DFT results

Dy2Co(SO4)2(TeO3)2 [P-1], (001) surface, ending in half a plane of Co over O by r2SCAN+U (remark: 4f moments left out) → local moment on the cobalt atoms nearest the surface 2.40 Bohr magnetons
NbNi4Rh(110) slab [F-43m, #216], terminated by a half-occupied layer of Ni, with NbNi2Rh beneath by r2SCAN → local moment on the nickel atoms nearest the surface 0.66 Bohr magnetons, local moment on the rhodium atoms nearest the surface 0.28 Bohr magnetons
VNiP(100) slab [Pnma, #62], V-terminated, with Ni beneath by r2SCAN → local moment on the vanadium atoms nearest the surface 1.78 Bohr magnetons
B20 FeGe(100) slab [P2_13, #198], Ge-terminated, with Fe beneath by r2SCAN → local moment on the iron atoms nearest the surface 2.79 Bohr magnetons
CuMnTe4 [P2/m], (100) surface, ending in Te over Te and CuMn by r2SCAN+rVV10 → local moment on the manganese atoms nearest the surface 3.84 Bohr magnetons
C16H12CoN6S2(110) slab [C2/c, #15], S-terminated, with H and CH2 beneath by r2SCAN+rVV10 → local moment on the cobalt atoms nearest the surface 2.50 Bohr magnetons
U3Si [I4/mcm], (101) surface, ending in U over USi by r2SCAN → local moment on the uranium atoms nearest the surface 2.13 Bohr magnetons
BaMgMnF7(010) slab [P2_1/c, #14], F-terminated, with F (out of 3 F), 2 F (out of 3 F) and Mg beneath by r2SCAN+U → local moment on the manganese atoms nearest the surface 3.15 Bohr magnetons
BaMnO(BO3) [Pnma, #62], (001) face, O-terminated, with B, 2 O, Ba and O beneath by r2SCAN+U → local moment on the manganese atoms nearest the surface 3.25 Bohr magnetons
FeNi4 [I4/m], (110) surface, ending in Ni over Ni and Fe by r2SCAN → local moment on the nickel atoms nearest the surface 0.94 Bohr magnetons, local moment on the iron atoms nearest the surface 3.10 Bohr magnetons
Rb2LiVCl6(31-1) slab [C2/m, #12], terminated by 2 Cl, with Rb2LiVCl2 beneath by r2SCAN+U → local moment on the vanadium atoms nearest the surface 1.73 Bohr magnetons
V2FePt3 [Cmmm], (010) surface, ending in VPt over FePt by r2SCAN → local moment on the vanadium atoms nearest the surface 2.31 Bohr magnetons, local moment on the iron atoms nearest the surface 3.17 Bohr magnetons